DFT results

crystal & symmetry & case & functional & remark & b(⁹¹Zr) (axial hf coupling, A∥ = a + 2b) [MHz] \\
\hline
monoclinic ZrO$_{2}$ & P2$_{1}$/c, No. 14 & complex formed by an O vacancy defect and Cl substituting for O (Vac$_{O}$–Cl$_{O}$), charge -2, spin 1/2, on the O site with 4 Zr at a mean 2.21 Å and the O site with 3 Zr at a mean 2.09 Å, about C1 symmetry, nucleus: Zr with 7 O at 2.05 to 2.40 Å, 5.65 Å from the atom with the most spin & PBEsol on HSE06 geometries & hardly checked against measurements for such a metal; the orbital term is left out, and may be large; the isotropic part lacks core polarization & 0.36 \\
HfZrO4 & Pc & F on O's site next to a vacancy of O, polar orthorhombic phase, Hf and Zr in alternate (001) planes, charge 0, spin 1/2, on the O site with 2 Hf and 1 Zr at a mean 2.11 Å and the O site with 2 Hf and 2 Zr at a mean 2.19 Å, about C1 symmetry, nucleus: Zr with 6 O at 2.07 to 2.25 Å, with the most spin & HSE06 & hardly checked against measurements for such a metal; the orbital term is left out, and may be large; the isotropic part lacks core polarization & -9.18 \\